Calculated properties

When Be2MgTe3 in Cc is calculated with r2SCAN+rVV10, the net magnetic moment μ is 0.00 Bohr magnetons per atom.